DFT results

r²SCAN gives Sc3Ir4Al (space group Pmmm) a calculated energy gap of 0.0 eV.
HSE06 gives BeAu2SiSe4 (space group I-4) a calculated energy gap of 1.4 eV.